When Sc6HgAlC2 [P4/mmm] (-0.75% biaxial strain in the (001) plane) is calculated with DFT (PBEsol), the length of lattice vector a is 4.427 Å, the lattice parameter c is 9.023 Å, the density is 4.894 g/cm³, the mean nearest-neighbor separation is 2.406 Å, the minimum distance from Hg to its nearest neighbors is 3.131 Å and the longest Hg bond length in the first coordination shell is 3.177 Å.

We ran DFT-LDA on NaMnAsO4 [Pnma] (remark: not the ground state) and found that its magnetic moment per atom is 0.71 μB per atom.